First-principles data

* Ta3N5 in Cmcm: a fit to the RPA's screening (on r²SCAN's bands) screening wavenumber 1.39 Å⁻¹
* Sc5P4S in I4/m: phonons alone in r²SCAN, at 300 K r2SCAN electron mean free path at 300 K 18.7 nm
* monazite-type SrCrO4: r²SCAN lattice thermal conductivity κa at 300 K from r2SCAN BTE calculations 1.58 W/(m·K), κ_lat,b (300 K, BTE, r2SCAN) 1.44 W/(m·K), c-axis lattice thermal conductivity at 300 K from the Boltzmann transport equation with r2SCAN 1.52 W/(m·K), r2SCAN BTE mean free path Λ50 at 50% thermal conductivity accumulation at 300 K 7.8 nm, isotopically pure average lattice thermal conductivity at 300 K (r2SCAN, BTE) 1.45 W/(m·K), four-phonon contribution to the total scattering rate of heat-carrying phonons at 300 K (BTE, r2SCAN) 20.0 %
* Cu2MgGeTe4 in I-42m: AMSET without the carriers' screening of phonons (r²SCAN's bands fitted to HSE06's, with spin-orbit coupling) n-type PF_max at 600 K (AMSET, best axis) 23.4 μW/(cm K²), electrical conductivity at an electron concentration of 10¹⁹ cm⁻³ and 600 K (AMSET) 157 S/cm, AMSET carrier mobility at an n-type doping level of 10¹⁹ cm⁻³ and T = 600 K 98 cm2/V·s
* Cu2CoSiO5 in C2/m: r²SCAN+U calculated Kane parameter Ep for the transition across the lowest direct bandgap 0.04 eV, calculated absorption onset relative to the band gap 0.23 eV, 589 nm birefringence 0.165, refractive index n (λ = 589 nm) 2.23
* Ca2Ge7O16 in P-4b2: r²SCANh static relative permittivity 9.2
* Ag2CuSbSe4 in I-42m: r²SCAN mass per unit volume 5.78 g/cc, formation energy with respect to competing phases 36 meV per atom, atomization energy per atom 2.95 eV per atom, electronic DOS g(EF) 0.11 per eV per atom
* BiTeS3 in P21/m: r²SCAN+rVV10 average volume per atom 28.0 Å³/atom
* La2PtSi2 in C2/m: r²SCAN (remark: the magnetic order is undecided) highest magnetic moment on any atom 0.09 Bohr magnetons, μ_0M_s 0.03 T, spin polarization ratio at the Fermi energy (absolute value) 48 %
* Ba4Ge2Te5Se3 in P1: HSE calculated energy band gap 1.46 eV
* SrMo2O4(PO4)2 in P21/c: HSE calculated energy band gap 4.41 eV
* Ag2Al2TeS3 in C2: strained cells' levels (r²SCAN, without spin-orbit coupling) conduction-band deformation potential 3.6 eV
* ZrSnO4 in Cmmm: r²SCAN's bands fitted to HSE06's (with spin-orbit coupling) HSE06+SOC band gap of the bands used 3.96 eV
* BeGeAsP in Cc: r²SCAN shear elastic modulus 64 GPa, Young modulus 154 GPa
* Mn13Ge2 in C2/m: r²SCAN highest magnetic moment on any atom 3.77 Bohr magnetons, μ_0M_s 0.00 T, spin polarization ratio at the Fermi energy (absolute value) 0.00 %, FM stabilisation energy against the most favourable competing order -170 meV per magnetic atom
* Tb4GaS3 in Pm-3m: r²SCAN average volume per atom 22.3 Å³/atom